## Y2CoIr2Au (C2/m)
r2SCAN meta-GGA results
average of the 12 shortest interatomic distances from the Au site: 2.911 Å

## VSiP (P4/nmm)
HSE06 hybrid DFT results
calculated band gap Eg: 0.00 eV

## rhombohedral arsenic telluride, +0.75% biaxial strain in the (0001) plane
HSE06+D3 results
calculated band gap Eg: 0.36 eV
lab value: unstrained As2Te3 (amorphous): optical gap = 0.82 eV (298 K, Tauc gap)

## Co2B (P63/mmc)
DFT (PBEsol) results
formation enthalpy: -0.11 eV/atom

## Li3MgIr4Zn4 (Cm)
OFR2 results
remark: doubtful: it includes the strain energy of another functional's geometry
formation enthalpy: -0.21 eV/atom

## Mg3TeSe2 (Immm)
HSE06 hybrid DFT results
calculated smallest valence-to-conduction band gap at the same k-point: 1.541 eV

## Nb4CrMn3 (P4/mmm)
DFT (PBEsol) results
electronic density of states near the Fermi level (within about 0.2 eV): 0.685 states/eV per atom
DOS spin polarization near EF: -6.74 %
maximum local spin moment: 0.192 Bohr magnetons

## AgCdInSe3 (Cc)
HSE06 hybrid DFT results
formation enthalpy: -0.61 eV/atom

## copper(I) selenide (Pn-3m)
HSE06 hybrid DFT results
calculated band gap Eg: 2.86 eV
lab value: Cu2Se (phase not stated): band gap = 1.2 eV (possibly direct)

## Zr4PtIn2Ga (P4mm)
r2SCAN meta-GGA results
density ρ: 8.849 g/cm^3
nearest-neighbor distance averaged over all atoms: 2.982 Å

## RuIn2 (Fddd)
AM05 results
remark: doubtful: it includes the strain energy of another functional's geometry
formation enthalpy: 0.04 eV/atom

## Mg2Cd5STe6 (Cm), +2% uniaxial strain along [010], other dimensions held
r2SCAN meta-GGA results
hole eff. mass (directional harmonic avg.): 0.483 m0
strain energy: 2.303 meV per atom
σ (uniaxial, tension positive): 1.248 GPa